Computed values

[RPBE] cubic PdSc [Pm3̄m, no. 221] (remark: not checked against measurements; the phonons aren't converged): resistivity–mean free path product, constant-λ approximation = 8.11 ×10⁻¹⁶ Ω m²
[r2SCAN+rVV10//rev-vdW-DF2] reaction Cu(acac)2(g) + 7/2 [AlH(CH3)2]2(g) → CuAl(s) + Al(acac)(CH3)2(g) + AlH2(acac)(g) + 4 Al(CH3)3(g) + 5/2 H2(g), acac: acetylacetonate (remark: this method missed its lab check, putting depositions too far uphill): reaction energy (electronic) = -2.14 eV, ΔG_rxn (200 °C, each gas at 1 bar) = -5.12 eV, ΔG_rxn (300 °C, each gas at 1 bar) = -5.69 eV, ΔG_rxn (400 °C, each gas at 1 bar) = -6.25 eV
[transition-state theory on HSE06-D3(BJ)//r2SCAN+rVV10] Si(111), with one H on each top Si atom, etch step (*Si)SiCl3 → *SiCl + SiCl2(g) (SiCl2 leaving; once the site has reacted with 2 HCl), 1.15 nm² cell (remark: r2SCAN+rVV10 missed its lab check on barriers): log10 of the rate coefficient for barrier crossing in s⁻¹ at 25 °C = -18.1, log10 of the rate coefficient for barrier crossing in s⁻¹ at 250 °C = -4.6, log10 of the rate coefficient for barrier crossing in s⁻¹ at 600 °C = 2.5
[transition-state theory on ωB97M-V//r2SCAN+rVV10] amorphous HfO2 with 6.7 OH per nm², 1,2,4-triazole adsorbed, 1.19 nm² cell (remark: not checked against measurements; one patch of a glass that a learned potential made): Arrhenius desorption activation energy of the intact molecule at 250 °C = 1.48 eV, log10 of the first-order rate constant for molecular desorption in s⁻¹ at 150 °C = -0.3, log10 of the first-order rate constant for molecular desorption in s⁻¹ at 250 °C = 3.1, log10 of the first-order rate constant for molecular desorption in s⁻¹ at 350 °C = 5.3, log10 of the first-order rate constant for molecular desorption in s⁻¹ at 450 °C = 7.0
[transition-state theory on optB88-vdW//r2SCAN+rVV10] bare TiN(100) surface, tricarbonyl(trimethylenemethane)ruthenium adsorbed on a full inhibitor layer of trimethoxy(propyl)silane (bound by Si(nPr)(OMe)3 → SiC5H13O2* + CH3O*; 1.7 per nm²), 1.78 nm² supercell, gas pressure 10 Pa (remark: not checked against measurements; its electronic state is in doubt; with estimated vibrations): base-10 logarithm of the equilibrium fractional coverage of the intact adsorbate at 250 °C, without reactions = -8.4
[RPBE//r2SCAN+rVV10] clean Si(001)-2×1, with its top layer of Ge, reaction GaCH3(g) → GaCH3* (adsorption of a growth species), in-plane supercell area of 2.36 nm² (remark: not checked against measurements): adsorption energy (negative if bound) = -1.29 eV
[RPBE] hexagonal palladium silicide (Pd₂Si) [P6̄2m, no. 189], Pd_Si–V_Si defect complex (remark: the same calculation in r2SCAN missed its lab check on diffusion in compounds; a lower path may exist; may not be converged with the cell's size; the crystal distorts easily, so it may depend on the cell): Em in the basal plane = 1.64 eV, activation energy for diffusion in the basal plane (formation + migration), stoichiometric crystal at 300 °C = 4.35 eV
[rev-vdW-DF2] adsorbate-free Mo(110) surface, ordered monolayer of the phosphonic acid C11H25O4P (R-PO(OH)2 → RPO3H* + ½ H2, R = 11-hydroxyundecyl) (remark: not checked against measurements; a small difference, which magnifies errors): differential reaction energy per molecule from 3.58 to 4.09 molecules/nm² (negative = favorable) = -4.7 eV, differential reaction energy per molecule from 4.09 to 4.77 molecules/nm² (negative = favorable) = -4.6 eV
[HSE06 on r2SCAN geometries] a-InGaZnO (In:Ga:Zn = 5:1:3), O atom (neighbours Zn at 2.08 Å (which has 4 O), In at 2.14 Å (5 O), In at 2.15 Å (5 O), In at 2.28 Å (6 O); 2.69 Å from the defect) at an O vacancy (charge 0; the missing O was bonded to 2 In and 2 Zn; nearest metals In at 1.4 Å, Zn at 1.8 Å, Zn at 2.6 Å, In at 2.6 Å and Zn at 3.1 Å) (remark: such values missed their lab check; a learned potential made the glass): ¹⁷O quadrupole coupling C_Q (eQV_zz/h) = -2.99 MHz, asymmetry ηQ of the quadrupole coupling tensor = 0.82
[scalar-relativistic MP2] isolated system of one neutral cobalt atom and one neutral bismuth atom, b = 0 trajectory on the lowest electronic state found, as a function of relative translational energy (remark: not checked against measurements; lacks spin-orbit coupling, which matters here): closest-approach distance at 300 eV = 0.905 Å
[PBE0-D3(BJ)] gas-phase reaction Al(SiMe3)3 → Al(SiMe3)2 + SiMe3 (remark: not checked against measurements): bond dissociation enthalpy at 298 K = 264.0 kJ mol⁻¹, ΔS(298 K, 1 bar) for the reaction = 174 J/(mol K)
[RPBE] bcc Mo(110) / δ-Ni2Si(010) junction, bottom-to-top order, 9:2 surface-cell match, maximum strain 2.4%, 6° twist between close-packed rows of successive crystals (remark: the same calculation in r2SCAN missed its lab check; an idealized interface): W_adh, Ni₂Si on Mo = 3.42 J m-2
[r2SCAN with a full core hole] a-InGaZnO (In:Ga:Zn = 4:1:1), O atom (neighbours Ga at 1.80 Å (which has 4 O), Zn at 1.97 Å (4 O), In at 2.13 Å (6 O)), quenched structure 1, no defects, broadening of 1 eV, energy axis shifted so the ZnO peak matches experiment (remark: not checked against measurements; a learned potential made the glass): X-ray absorption cross-section σ at O K-edge peak 1 of 2 = 1.09 Mb, O K-edge absorption cross section at the 2nd of 2 peaks = 0.84 Mb
[CCSD(T)//ωB97X-D3(BJ)] electron ionization of gaseous Ti(OH)₄ with neutral loss of Ti(OH)₃ to leave OH⁺ and 2 free electrons (remark: not checked against measurements): thermodynamic energy threshold E_thr at 0 K = 17.50 eV
[rev-vdW-DF2//r2SCAN+rVV10] W(110) (clean surface), MoCl5 adsorbed on a full inhibitor layer of hexanethiol (bound by HexSH → C6H13S* + ½ H2; 6.1 per nm²), less one molecule per cell,, A = 1.48 nm² per cell (remark: not checked against measurements; it binds more strongly between the inhibitors; the adsorbed precursor is ionized, so this holds only at about one per cell; the reference layer relaxed to a lower form): molecular adsorption energy, E(surface + molecule) − E(surface) − E(molecule) = -1.51 eV
[r2SCAN meta-GGA] polar orthorhombic (Pca21) ZrO2 with La on 6.25% of the cation sites and compensating vacancies on 1.56% of the O sites, with the dopants filling adjacent cation planes in turn, normal to the polar phase's c axis, stress-free, Zr30La2O63 cell (remark: not checked against measurements): bulk modulus (Voigt–Reuss–Hill average) = 186 GPa, Hill shear modulus, GH = 95 GPa
[r2SCAN+rVV10] MgAl₂O₄ (amorphous), reaction Mg-O + H2O → Mg-OH + H-O of one molecule with one Mg-O bond, at one 2.2 Å bond picked as typical, with the attacked Mg bonded to 5 O, and the leaving O to 2 Al and 2 Mg at angles of 90°, 95° and 106° to the bond, at the transition state (remark: a learned potential made the glass; other bonds change too): net atomic charge on the attacked Mg (Bader) = 1.68 e, Bader charge q(O) of the leaving atom = -1.63 e, Bader charge of the molecule-derived O = -1.41 e, atoms-in-molecules (AIM) net charge of the transferred hydrogen = 0.60 e
[ωB97M-V//ωB97X-D3(BJ)] gas-phase dissociative ionization e⁻ + ZnCl2(SMe2) → ZnCl2⁺ + Me2S + 2 e⁻ (remark: not checked against measurements): thermodynamic energy threshold E_thr at 0 K = 12.49 eV
[r2SCAN with half a core hole] amorphous InGaZnO4, O atom (neighbours Ga at 1.83 Å (which has 4 O), Zn at 1.90 Å (4 O), In at 2.17 Å (5 O)), defect-free, quenched sample 4, 1 eV broadening, energy scale calibrated to ZnO's measured peak (remark: not checked against measurements; a learned potential made the glass): X-ray absorption cross-section σ at O K-edge peak 1 of 3 = 1.06 Mb, O K-edge absorption cross section at the 2nd of 3 peaks = 1.22 Mb, O K-edge XANES intensity at the top of peak 3 of 3 (as a cross section) = 0.41 Mb
[ωB97M-V/C-PCM//B3LYP-D4] HF-mediated Si–N bond cleavage in the Si(NH₂)₃-N(SiH₃)₂ cluster model of SiN_x in water, with 3 extra explicit water molecules and 1 M etchant, via an associative route other than the lowest route identified (remark: this method missed its lab check; ωB97M-V's Si-N barriers are far below those from measured etch rates): largest free energy barrier at 25 °C measured from the reactants or any preceding minimum = 81.2 kJ mol⁻¹
[harmonic transition-state theory on r2SCAN+rVV10//rev-vdW-DF2] amidinate ligand transfer to the Rh(111) surface (AlH₂(Me-amd)* → AlH₂* + Me-amd*), Me-amd: N,N'-dimethylacetamidinate (remark: the same calculation in rev-vdW-DF2 missed its lab check on barriers; a bond is so stretched that an adsorbate may be little more than its pieces; the slab's lower magnetic state isn't used): decadic logarithm of the forward rate coefficient in s⁻¹ at 200 °C = 2.5, decadic logarithm of the forward rate coefficient in s⁻¹ at 300 °C = 3.8, decadic logarithm of the forward rate coefficient in s⁻¹ at 400 °C = 4.7, log10 of the backward rate constant in site⁻¹ s⁻¹ at 300 °C and unit coverages = 11.2
[r2SCAN+rVV10 on r2SCAN geometries] isolated Al atom dissolved in compacted a-SiO₂, εF = Eg/2, referenced to the VBM (remark: not checked against measurements; the glass is a bond-switching model): thermodynamically stable charge state = 1 e
[r2SCAN+rVV10] lone Au adatom at a B-type step edge on the Au(111) surface: closest Au contact distance at the base of the step = 2.67 Å, Bader net atomic charge at the bottom of the step = -0.06 e, absolute Hirshfeld spin magnetic moment at the base of the step = 0.00 μ_B
[rev-vdW-DF2] CH3CHC adsorbed on Ir(211): nearest-neighbour C_ads–Ir_surf distance = 1.99 Å, d_max(C-C) within the adsorbate = 1.50 Å, intra-adsorbate C–H bond length = 1.10 Å